First-principles data

## MoRuRhSi [I4/mmm]
RPA@r2SCAN results
remark: doubtful: the cell and its end members may not have kept one structure
mixing enthalpy with respect to P4/mmm MoRu₂Si and P4/mmm MoRh₂Si: -30.80 meV atom⁻¹

## monoclinic SrCa₃Ge₂O₈ [No. 6]
DFT (PBEsol) results
volume per atom: 12 Å³/atom

## CuGaSn2O6 [R3]
DFT (PBEsol) results
computed bandgap energy: 0.0 eV

## orthorhombic SrCO₃ [No. 44]
DFT (PBEsol) results
E_f: -2.3 eV atom⁻¹
experiment: SrCO3 (Pnma): formation enthalpy -1220.1 kJ/mol (298 K)

## rhombohedral MgCd₄Se₅ [No. 160], under biaxial strain of -2.4% in the (0001) plane
HSE06 hybrid DFT results
remark: without LO-TO splitting
top zone-centre optical mode: 310 cm^-1

## hexagonal NaAgS [No. 194]
vdW-DF3-opt2 results
remark: without LO-TO splitting
top zone-centre optical mode: 212 cm^-1

## cubic Hf₄CB₃ [No. 221]
DFT (PBEsol) results
E_f: -0.6 eV atom⁻¹

## orthorhombic PNO [No. 24], under biaxial strain of -3% in the (010) plane
DFT (PBEsol) results
strain energy: 13.29 meV atom⁻¹
mean in-plane stress (negative in compression): -5.690 GPa